r2SCAN predicts that the recoil ejection of F from the surface of single-layer MoS2 loaded with 1.4 nm⁻² of added F (F recoil perpendicular to and away from the surface, outermost site, 1 F–S surface bond, cell area 1.40 nm², 0 K) has a length of the F-S bond anchoring it to the surface prior to recoil of 1.68 Å, a net atomic charge from Bader analysis of the F atom about to be kicked of -0.62 e and an average net atomic charge (Bader) per S atom bonded to it before the recoil is applied of 0.54 e.